{"compound": "4H-SiC", "space_group": "P63mc", "system": "interstitial Fe, net spin 0 μB at charge +2 and 1 μB at charge +1, in a metastable form at charge +1", "method": "r2SCAN + one-dimensional multiphonon theory with HSE06 coupling", "remark": "from an extrapolated curve; other routes probably dominate; such values missed their lab check badly, and real capture can be far faster", "direct multiphonon capture cross-section at 300 K (electron capture at charge +2) [cm²]": 3.9e-20}
{"compound": "corundum (aluminium oxide)", "system": "point defect Br_O, total magnetic moment 1 μB for q = +2 and 0 μB for q = +1, metastable configuration at q = +1", "method": "HISS + one-dimensional multiphonon theory with HSE06 coupling", "remark": "one charge is never the lowest (negative U); from an extrapolated curve; other routes probably dominate; such values missed their lab check badly, and real capture can be far faster", "direct multiphonon capture cross-section at 300 K (hole capture at charge +1) [cm²]": 3e-21}
{"compound": "β-Si3N4", "space_group": "P63/m", "system": "Mg on Si's site next to a vacancy of N, on the N site with 3 Si neighbours at a mean 1.73 Å, net spin 0 μB at charge -1 and 1 μB at charge -2", "method": "r2SCAN + one-dimensional multiphonon theory with HSE06 coupling", "remark": "such values missed their lab check badly, and real capture can be far faster", "direct multiphonon capture cross-section at 300 K (electron capture at charge -1) [cm²]": 1e-18}
{"compound": "zincblende GeSi", "system": "point defect Ni_Si, atomically ordered alloy, net magnetization 1 μB/cell (q = +1), 2 μB/cell (q = 0)", "method": "r2SCAN + one-dimensional multiphonon theory with HSE06 coupling", "remark": "the same atoms are lower as another defect; the spin is unsure; the carrier changes its orbital on the way; from an extrapolated curve; such values missed their lab check badly, and real capture can be far faster", "direct multiphonon capture cross-section at 300 K (hole capture at charge 0) [cm²]": 5.8e-14}